Compound	Symmetry	Method	Result
C14H14B2N2O12Pt	#2	r2SCAN+rVV10 shifted to the HSE06 gap	real part of the refractive index at 589 nm with the electric field 30° off the a axis 1.54; RI at 589 nm (18° from the c axis) 1.84; n (λ = 589 nm, E at 41° to b) 1.98
Ra2EuWO6 (radium europium tungsten oxide)	#225	r²SCAN	formation energy from the elements -3.0 eV atom⁻¹
intermetallic Au6Zn2Ga	#12	r²SCAN	formation energy from the elements -0.1 eV atom⁻¹
Ca2BiIrO6 (calcium bismuth iridium oxide)	#148	r²SCAN	nearest-neighbour Ir–O distance 1.98 Å; nearest-neighbour Bi–O distance 2.32 Å; nearest-neighbour Ca–O distance 2.32 Å